First-principles data

GGA-PBEsol run on diffusion of Cd along the fcc Cu Σ5 (210)[001] symmetric tilt GB (remark: the same calculation in r2SCAN missed its lab check; may depend on the cell's width) finished: E_m^[001] (Cd interstitial/interstitialcy) = 1.35 eV, E_m^[1-20] (Cd interstitial/interstitialcy) = 1.35 eV